First-principles data

Hf3ZrS8 in R-3m, hafnium interstitial by DD-RSH-CAM (remark: further charges may be stable) => (+1/0) donor level above the valence band 1.69 eV, donor ionization energy (+1/0) 0.25 eV, acceptor ionization energy (0/−1) 1.82 eV, (0/−1) acceptor level below the conduction band 0.13 eV, (−1/−2) double acceptor level above the valence band 1.89 eV, (−1/−2) double acceptor level below the conduction band 0.06 eV
NaCaSiO3(OH) in P21, missing sodium atom, at the chemical potential limit most favorable to the defect by r²SCAN with HSE06 band edges (remark: further charges may be stable) => E_form (E_F at midgap) 0.21 eV